Calculated properties

* NiRuSc2 (space group No. 123), Au on the Ni site (Au_Ni), 1 in every 8 substituted: r²SCAN D(E) averaged from about 0.4 eV below to about 0.4 eV above EF 0.418 states/eV per atom
* Ga2Rh2Sr (space group No. 139): r²SCAN+SOC D(E) averaged from about 0.4 eV below to about 0.4 eV above EF 0.314 states/eV per atom
* AgNiLaSi2 (space group No. 129), neutral Ni vacancy (V_Ni), 30-atom simulation cell: HSE06 D(E) averaged from about 0.4 eV below to about 0.4 eV above EF 0.315 states/eV per atom
* Y2Mg (space group No. 123), Ca on the Y site (Ca_Y) (13-fold site), 1 in every 16 substituted: optB88-vdW D(E) averaged from about 0.4 eV below to about 0.4 eV above EF 1.310 states/eV per atom
* La6In2Au10Ag3Ga9 (space group C2), close pair: PBEsol D(E) averaged from about 0.4 eV below to about 0.4 eV above EF 0.531 states/eV per atom, energy of the pair relative to the two isolated defects 0.123 eV
* Ti2Pt2NiCuAl2 (space group P-4m2), Ga substituting for Ni, 1 in 4: PBEsol D(E) averaged from about 0.4 eV below to about 0.4 eV above EF 0.565 states/eV per atom
* Cr2CoSSe3 (space group No. 1): HSE06 D(E) averaged from about 0.4 eV below to about 0.4 eV above EF 0.059 states/eV per atom, largest local spin magnetic moment μ_spin 2.815 μB
* WTi (space group No. 139), Ta on the Ti site (Ta_Ti) (14-fold site), 1 in every 16 substituted: PBEsol D(E) averaged from about 0.4 eV below to about 0.4 eV above EF 1.294 states/eV per atom
* Cu4AuLa2Si3 (space group No. 21), Sb on the Si site (Sb_Si) (4-fold site), 1 in every 9 substituted: HSE06 D(E) averaged from about 0.4 eV below to about 0.4 eV above EF 0.326 states/eV per atom
* MnTa3 (space group No. 223), W on the Ta site (W_Ta), 1 in every 24 substituted: PBEsol D(E) averaged from about 0.4 eV below to about 0.4 eV above EF 1.021 states/eV per atom
* Ni4PdCo (space group No. 99): r²SCAN D(E) averaged from about 0.4 eV below to about 0.4 eV above EF 1.078 states/eV per atom, spin polarisation near the Fermi level -71.68 %, VRH shear modulus G 92.73 GPa, Young's modulus (Voigt–Reuss–Hill average) 242.3 GPa, elastic constant C11 375.8 GPa, elastic constant C12 96.20 GPa
* Mn4FeNi15 (space group P4/mmm): EV93 D(E) averaged from about 0.4 eV below to about 0.4 eV above EF 0.848 states/eV per atom, spin polarisation near the Fermi level -8.44 %, largest local spin magnetic moment μ_spin 3.322 μB
* Zn3MgBa2Si4 (space group No. 115), Pb on the Si site (Pb_Si) (site 1 of 3), with 5% lead: LDA (remark: doubtful) D(E) averaged from about 0.4 eV below to about 0.4 eV above EF 0.227 states/eV per atom
* Zn3Ta (space group No. 123), Mn on the Ta site (Mn_Ta), 1 in every 8 substituted: PBEsol D(E) averaged from about 0.4 eV below to about 0.4 eV above EF 0.304 states/eV per atom, spin polarisation near the Fermi level 7.93 %, net μ_spin per cell 3.201 μB, largest local spin magnetic moment μ_spin 3.099 μB
* Si7C5Ge2 (space group No. 44): LDA D(E) averaged from about 0.4 eV below to about 0.4 eV above EF 0.123 states/eV per atom
* CuAgSrGe2 (space group No. 119), neutral Sr vacancy (V_Sr), 25-atom simulation cell: optB86b-vdW D(E) averaged from about 0.4 eV below to about 0.4 eV above EF 0.405 states/eV per atom
* Sn4TaSe10 (space group No. 164), Te on the Se site (Te_Se) (site 2 of 5), 1 in every 30 substituted: rVV10 (remark: doubtful) D(E) averaged from about 0.4 eV below to about 0.4 eV above EF 0.276 states/eV per atom
* VTi4C2N3 (space group No. 160), As on the N site (As_N) (site 3 of 3), 1 in every 12 substituted: HSE06 D(E) averaged from about 0.4 eV below to about 0.4 eV above EF 0.283 states/eV per atom
* Ta2Se, neutral Ta vacancy (V_Ta) (14-fold site) in a sheet, 54-atom simulation cell: mBEEF D(E) averaged from about 0.4 eV below to about 0.4 eV above EF 0.560 states/eV per atom
* Rh3ZrGe2 (space group No. 194), neutral Rh vacancy (V_Rh) (11-fold site), 36-atom simulation cell: mBEEF D(E) averaged from about 0.4 eV below to about 0.4 eV above EF 0.403 states/eV per atom
* GaIn3Te4 (space group No. 65): mTASK D(E) averaged from about 0.4 eV below to about 0.4 eV above EF 0.381 states/eV per atom
* Pd2Si (palladium silicide) (space group No. 157), Co on the Si site (Co_Si) (site 2 of 2), 1 in every 9 substituted: vdW-DF D(E) averaged from about 0.4 eV below to about 0.4 eV above EF 0.382 states/eV per atom, spin polarisation near the Fermi level -23.51 %, net μ_spin per cell 2.698 μB, largest local spin magnetic moment μ_spin 1.921 μB
* Nb4VC2N3 (space group Amm2): SCAN+rVV10 D(E) averaged from about 0.4 eV below to about 0.4 eV above EF 0.494 states/eV per atom
* SbTe5 (space group No. 10), Sn on the Sb site (Sn_Sb), 1 in every 4 substituted: HSE06 D(E) averaged from about 0.4 eV below to about 0.4 eV above EF 0.350 states/eV per atom
* Rh2LaSrN2 (space group No. 115), neutral N self-interstitial (N_i), 24-atom simulation cell: r²SCAN+D3(BJ)-ATM+SOC D(E) averaged from about 0.4 eV below to about 0.4 eV above EF 0.436 states/eV per atom
* Cu6CaSb4 (space group No. 143), neutral Sb vacancy (V_Sb) (9-fold site), 33-atom simulation cell: MVS D(E) averaged from about 0.4 eV below to about 0.4 eV above EF 0.351 states/eV per atom
* In5CuPd6 (space group No. 12), neutral In vacancy (V_In) (site 2 of 3), 24-atom simulation cell: r²SCAN D(E) averaged from about 0.4 eV below to about 0.4 eV above EF 0.364 states/eV per atom
* Ga2Co2Ir2FeMn (space group No. 115), vanadium on the Mn site, 1 in every 4 substituted: PBEsol D(E) averaged from about 0.4 eV below to about 0.4 eV above EF 0.541 states/eV per atom, spin polarisation near the Fermi level 4.14 %, net μ_spin per cell 33.79 μB, largest local spin magnetic moment μ_spin 3.235 μB
* In3Sr9O2 (space group No. 147), Ga on the In site (Ga_In) (site 1 of 2), 1 in every 9 substituted: r²SCAN-L D(E) averaged from about 0.4 eV below to about 0.4 eV above EF 0.811 states/eV per atom
* NbB3 (space group No. 15), W on the Nb site (W_Nb), with 8.33% tungsten: r²SCAN D(E) averaged from about 0.4 eV below to about 0.4 eV above EF 0.237 states/eV per atom
* InZnCa (space group No. 157): OFR2 D(E) averaged from about 0.4 eV below to about 0.4 eV above EF 0.578 states/eV per atom
* Sr3Zn3Ga (space group P-1): PBEsol D(E) averaged from about 0.4 eV below to about 0.4 eV above EF 0.689 states/eV per atom